ordered In0.5Ga0.5Sb (P3m1) by r2SCAN -> volume per atom 32.0 Å^3/atom
ordered In0.75Al0.25N (R3m) by HSE06 -> volume per atom 14.2 Å^3/atom
K2PdCl3Br (Amm2) by r2SCAN -> highest Γ-point phonon frequency of the simulation cell 320.7 cm⁻¹
ordered Sc0.25In0.5Al0.25N (I-4) by LDA -> electron effective mass 0.34 m₀
Ni2CoPtSi2 (P4mm), lattice parameters set to PtPdNi2Si2 values by LDA -> net spin moment 0.02 μB per atom
BeK2O2 (I4/mmm) by BEEF-vdW -> elastic tensor component C33 78.66 GPa, elastic tensor component C44 7.36 GPa, Poisson's ratio (Voigt–Reuss–Hill average) 0.305, polycrystalline longitudinal elastic wave velocity vl 4.778 km s⁻¹, speed of sound (shear waves, polycrystal) 2.531 km s⁻¹, Debye temperature from elastic constants 313.1 K
PdCo3Ni2 (P-6m2), biaxial ε∥ = -1.5%, (11-20) plane by PET-OMat-S (machine-learned potential) (remark: without LO-TO splitting) -> highest-frequency Γ mode without LO–TO splitting 300 cm⁻¹
AlClI2 (P1) by r²SCAN+D3(BJ) -> volume per atom 32.2 Å^3/atom